crystal, system, method, remark, result
single interstitial K atom in a-InGaZnO4, "charge +1, Fermi level at the gap centre, ⟨lowest-energy site⟩ averaged over the simulation cells", r2SCAN+rVV10 on r2SCAN geometries, not checked against measurements; a learned potential made the glass, formation energy with μ_K = E(bulk K) -2.92 eV; solution energy with a gas-phase K atom as reference -3.84 eV
Al2SiO5 glass, "one triplet O2 molecule, at the minimum-energy site of one simulation cell, centre 2.39 Å from the closest atom of the guest-free glass, closest contact O···O = 2.55 Å", r2SCAN on r2SCAN+rVV10 geometries, not checked against measurements; a learned potential made the glass; the search can miss sites where the gas takes an electron or reacts, "gas insertion energy E_ins (w.r.t. the free gas, negative for binding) 0.77 eV"